First-principles data

| Compound | Theory | Surface coverage of O atoms [ML] |
|---|---|---|
| O-covered Zr(0001) prepared by dosing 100 L of O2 at 300 K | kinetic Monte Carlo on BEEF-vdW (VASP) | 1 |